DFT results

Compound; Case; Theory; Remark; log10 of the rate constant from the adsorbed state in s⁻¹ at 250 °C
a-SiO₂ (4.1 OH/nm²); "reaction O-H* + Ru(dmbd)(CO)3 → O-Ru(CO)3(dmbd·H)* (Ru(dmbd)(CO)3 = tricarbonyl(2,3-dimethylbutadiene)ruthenium) at a full inhibitor layer of trimethoxy(propyl)silane (bound by Si(nPr)(OMe)3 + H* → SiC5H13O2* + CH4O; 2.8 per nm²), less one molecule per cell,, surface cell area 1.45 nm², p = 10 Pa"; transition-state theory on ωB97M-V//r²SCAN+rVV10; "not checked against measurements; an unconfirmed saddle; one patch of a glass that a learned potential made; the slab has a lower form; with estimated vibrations"; -8.7